Calculated properties

iron-cobalt-boron metallic glass (80 at.% Fe, 10 at.% Co and 10 at.% B) / DFT (r2SCAN) (remark: a learned potential made the glass) / constant-volume specific heat (harmonic approximation, 500 K) 0.462 J/g·K / constant-volume specific heat (harmonic approximation, 600 K) 0.468 J/g·K
Fe0.76B0.14Nb0.1 metallic glass / DFT (r2SCAN) (remark: a learned potential made the glass) / constant-volume specific heat (harmonic approximation, 100 K) 0.227 J/g·K / constant-volume specific heat (harmonic approximation, 150 K) 0.313 J/g·K / constant-volume specific heat (harmonic approximation, 200 K) 0.363 J/g·K / constant-volume specific heat (harmonic approximation, 250 K) 0.392 J/g·K / constant-volume specific heat (harmonic approximation, 300 K) 0.411 J/g·K / constant-volume specific heat (harmonic approximation, 400 K) 0.433 J/g·K
Fe0.72B0.23Cu0.05 metallic glass / DFT (r2SCAN) (remark: a learned potential made the glass) / constant-volume specific heat (harmonic approximation, 500 K) 0.510 J/g·K / constant-volume specific heat (harmonic approximation, 600 K) 0.520 J/g·K
a-In0.68Sn0.23Si0.09O1.66 / r²SCAN+rVV10 (remark: a learned potential made the glass) / constant-volume specific heat (harmonic approximation, 500 K) 0.440 J/g·K / constant-volume specific heat (harmonic approximation, 600 K) 0.455 J/g·K
a-SiO2-Li2O (molar ratio 64:36) / r²SCAN+rVV10 (remark: a learned potential made the glass) / constant-volume specific heat (harmonic approximation, 100 K) 0.334 J/g·K / constant-volume specific heat (harmonic approximation, 150 K) 0.548 J/g·K / constant-volume specific heat (harmonic approximation, 200 K) 0.725 J/g·K / constant-volume specific heat (harmonic approximation, 250 K) 0.867 J/g·K / constant-volume specific heat (harmonic approximation, 300 K) 0.980 J/g·K / constant-volume specific heat (harmonic approximation, 400 K) 1.14 J/g·K
a-In0.55Zn0.35Al0.1O1.33 / r²SCAN+rVV10 (remark: a learned potential made the glass) / constant-volume specific heat (harmonic approximation, 500 K) 0.479 J/g·K / constant-volume specific heat (harmonic approximation, 600 K) 0.493 J/g·K
a-Se0.43Ge0.38Ga0.19 / r²SCAN+rVV10 (remark: a learned potential made the glass) / constant-volume specific heat (harmonic approximation, 500 K) 0.327 J/g·K / constant-volume specific heat (harmonic approximation, 600 K) 0.329 J/g·K
a-Se0.56S0.31As0.13 / r²SCAN+rVV10 (remark: a learned potential made the glass) / constant-volume specific heat (harmonic approximation, 500 K) 0.380 J/g·K / constant-volume specific heat (harmonic approximation, 600 K) 0.383 J/g·K
a-Pb0.5Zr0.5O1.5 / r²SCAN+rVV10 (remark: a learned potential made the glass) / constant-volume specific heat (harmonic approximation, 100 K) 0.148 J/g·K / constant-volume specific heat (harmonic approximation, 150 K) 0.204 J/g·K / constant-volume specific heat (harmonic approximation, 200 K) 0.245 J/g·K / constant-volume specific heat (harmonic approximation, 250 K) 0.274 J/g·K / constant-volume specific heat (harmonic approximation, 300 K) 0.294 J/g·K / constant-volume specific heat (harmonic approximation, 400 K) 0.319 J/g·K
a-Si0.53Y0.3Al0.17O1.77 / r²SCAN+rVV10 (remark: a learned potential made the glass) / constant-volume specific heat (harmonic approximation, 500 K) 0.764 J/g·K / constant-volume specific heat (harmonic approximation, 600 K) 0.805 J/g·K
a-SiYON (27.8 at.% Si, 11.4 at.% Y, 37.1 at.% O and 23.7 at.% N) / r²SCAN+rVV10 (remark: a learned potential made the glass) / constant-volume specific heat (harmonic approximation, 500 K) 0.745 J/g·K / constant-volume specific heat (harmonic approximation, 600 K) 0.789 J/g·K
a-SiGeOx (Si:Ge = 92:8) / r²SCAN+rVV10 (remark: a learned potential made the glass; the cells have voids) / constant-volume specific heat (harmonic approximation, 500 K) 0.922 J/g·K / constant-volume specific heat (harmonic approximation, 600 K) 0.984 J/g·K
a-Ge0.4Se0.38Te0.22 / r²SCAN+rVV10 (remark: a learned potential made the glass) / constant-volume specific heat (harmonic approximation, 500 K) 0.282 J/g·K / constant-volume specific heat (harmonic approximation, 600 K) 0.283 J/g·K
amorphous aluminum hafnium oxynitride (Al0.56Hf0.44O1.405N0.21) / r²SCAN+rVV10 (remark: a learned potential made the glass) / constant-volume specific heat (harmonic approximation, 500 K) 0.471 J/g·K / constant-volume specific heat (harmonic approximation, 600 K) 0.492 J/g·K
amorphous aluminum silicon oxynitride (Al0.76Si0.24O0.679N0.627) / r²SCAN+rVV10 (remark: a learned potential made the glass) / constant-volume specific heat (harmonic approximation, 100 K) 0.200 J/g·K / constant-volume specific heat (harmonic approximation, 150 K) 0.369 J/g·K / constant-volume specific heat (harmonic approximation, 200 K) 0.522 J/g·K / constant-volume specific heat (harmonic approximation, 250 K) 0.651 J/g·K / constant-volume specific heat (harmonic approximation, 300 K) 0.756 J/g·K / constant-volume specific heat (harmonic approximation, 400 K) 0.904 J/g·K
a-Sn0.65Al0.26Mg0.09O1.78 / r²SCAN+rVV10 (remark: a learned potential made the glass) / constant-volume specific heat (harmonic approximation, 100 K) 0.163 J/g·K / constant-volume specific heat (harmonic approximation, 150 K) 0.257 J/g·K / constant-volume specific heat (harmonic approximation, 200 K) 0.334 J/g·K / constant-volume specific heat (harmonic approximation, 250 K) 0.394 J/g·K / constant-volume specific heat (harmonic approximation, 300 K) 0.438 J/g·K / constant-volume specific heat (harmonic approximation, 400 K) 0.496 J/g·K
a-Al0.49Si0.32P0.19O1.85 / r²SCAN+rVV10 (remark: a learned potential made the glass) / constant-volume specific heat (harmonic approximation, 100 K) 0.259 J/g·K / constant-volume specific heat (harmonic approximation, 150 K) 0.415 J/g·K / constant-volume specific heat (harmonic approximation, 200 K) 0.549 J/g·K / constant-volume specific heat (harmonic approximation, 250 K) 0.660 J/g·K / constant-volume specific heat (harmonic approximation, 300 K) 0.752 J/g·K / constant-volume specific heat (harmonic approximation, 400 K) 0.889 J/g·K
a-Zn0.8Si0.2Ox / r²SCAN+rVV10 (remark: a learned potential made the glass) / constant-volume specific heat (harmonic approximation, 100 K) 0.248 J/g·K / constant-volume specific heat (harmonic approximation, 150 K) 0.350 J/g·K / constant-volume specific heat (harmonic approximation, 200 K) 0.428 J/g·K / constant-volume specific heat (harmonic approximation, 250 K) 0.487 J/g·K / constant-volume specific heat (harmonic approximation, 300 K) 0.532 J/g·K / constant-volume specific heat (harmonic approximation, 400 K) 0.591 J/g·K
amorphous Ti82Al18 oxide / r²SCAN+rVV10 (remark: a learned potential made the glass) / constant-volume specific heat (harmonic approximation, 500 K) 0.845 J/g·K / constant-volume specific heat (harmonic approximation, 600 K) 0.879 J/g·K
amorphous Al40Hf38La22 oxide / r²SCAN+rVV10 (remark: a learned potential made the glass) / constant-volume specific heat (harmonic approximation, 500 K) 0.434 J/g·K / constant-volume specific heat (harmonic approximation, 600 K) 0.450 J/g·K
a-Zr0.5Bi0.37Ti0.13O1.81 / r²SCAN+rVV10 (remark: a learned potential made the glass) / constant-volume specific heat (harmonic approximation, 500 K) 0.403 J/g·K / constant-volume specific heat (harmonic approximation, 600 K) 0.414 J/g·K
a-Sn0.52Zn0.35W0.13O1.78 / r²SCAN+rVV10 (remark: a learned potential made the glass) / constant-volume specific heat (harmonic approximation, 100 K) 0.170 J/g·K / constant-volume specific heat (harmonic approximation, 150 K) 0.248 J/g·K / constant-volume specific heat (harmonic approximation, 200 K) 0.308 J/g·K / constant-volume specific heat (harmonic approximation, 250 K) 0.352 J/g·K / constant-volume specific heat (harmonic approximation, 300 K) 0.385 J/g·K / constant-volume specific heat (harmonic approximation, 400 K) 0.427 J/g·K
a-ZrSiOx (Zr:Si = 73:27) / r²SCAN+rVV10 (remark: a learned potential made the glass) / constant-volume specific heat (harmonic approximation, 100 K) 0.189 J/g·K / constant-volume specific heat (harmonic approximation, 150 K) 0.298 J/g·K / constant-volume specific heat (harmonic approximation, 200 K) 0.385 J/g·K / constant-volume specific heat (harmonic approximation, 250 K) 0.451 J/g·K / constant-volume specific heat (harmonic approximation, 300 K) 0.502 J/g·K / constant-volume specific heat (harmonic approximation, 400 K) 0.569 J/g·K
amorphous As23Ge5Se72 / r²SCAN+rVV10 (remark: a learned potential made the glass) / constant-volume specific heat (harmonic approximation, 500 K) 0.315 J/g·K / constant-volume specific heat (harmonic approximation, 600 K) 0.317 J/g·K
amorphous silicon calcium oxynitride (Si0.75Ca0.25O1.317N0.289) / r²SCAN+rVV10 (remark: a learned potential made the glass) / constant-volume specific heat (harmonic approximation, 100 K) 0.260 J/g·K / constant-volume specific heat (harmonic approximation, 150 K) 0.410 J/g·K / constant-volume specific heat (harmonic approximation, 200 K) 0.534 J/g·K / constant-volume specific heat (harmonic approximation, 250 K) 0.637 J/g·K / constant-volume specific heat (harmonic approximation, 300 K) 0.721 J/g·K / constant-volume specific heat (harmonic approximation, 400 K) 0.847 J/g·K
a-Si0.84B0.16Ox / r²SCAN+rVV10 (remark: a learned potential made the glass) / constant-volume specific heat (harmonic approximation, 500 K) 0.997 J/g·K / constant-volume specific heat (harmonic approximation, 600 K) 1.07 J/g·K
a-In0.55Zn0.24Zr0.21O1.48 / r²SCAN+rVV10 (remark: a learned potential made the glass) / constant-volume specific heat (harmonic approximation, 500 K) 0.464 J/g·K / constant-volume specific heat (harmonic approximation, 600 K) 0.477 J/g·K
amorphous silicon aluminum oxynitride (Si0.87Al0.13O1.766N0.113) / r²SCAN+rVV10 (remark: a learned potential made the glass) / constant-volume specific heat (harmonic approximation, 100 K) 0.250 J/g·K / constant-volume specific heat (harmonic approximation, 150 K) 0.404 J/g·K / constant-volume specific heat (harmonic approximation, 200 K) 0.534 J/g·K / constant-volume specific heat (harmonic approximation, 250 K) 0.644 J/g·K / constant-volume specific heat (harmonic approximation, 300 K) 0.737 J/g·K / constant-volume specific heat (harmonic approximation, 400 K) 0.878 J/g·K
a-Hf0.64Al0.29Zr0.07O1.86 / r²SCAN+rVV10 (remark: a learned potential made the glass) / constant-volume specific heat (harmonic approximation, 500 K) 0.395 J/g·K / constant-volume specific heat (harmonic approximation, 600 K) 0.410 J/g·K
amorphous Si62Al20B12P6 oxide / r²SCAN+rVV10 (remark: a learned potential made the glass) / constant-volume specific heat (harmonic approximation, 500 K) 0.996 J/g·K / constant-volume specific heat (harmonic approximation, 600 K) 1.06 J/g·K
a-S0.71As0.29 / r²SCAN+rVV10 (remark: a learned potential made the glass) / constant-volume specific heat (harmonic approximation, 500 K) 0.537 J/g·K / constant-volume specific heat (harmonic approximation, 600 K) 0.543 J/g·K
a-Ge0.39Se0.27S0.22Sb0.12 / r²SCAN+rVV10 (remark: a learned potential made the glass) / constant-volume specific heat (harmonic approximation, 100 K) 0.229 J/g·K / constant-volume specific heat (harmonic approximation, 150 K) 0.280 J/g·K / constant-volume specific heat (harmonic approximation, 200 K) 0.305 J/g·K / constant-volume specific heat (harmonic approximation, 250 K) 0.320 J/g·K / constant-volume specific heat (harmonic approximation, 300 K) 0.328 J/g·K / constant-volume specific heat (harmonic approximation, 400 K) 0.337 J/g·K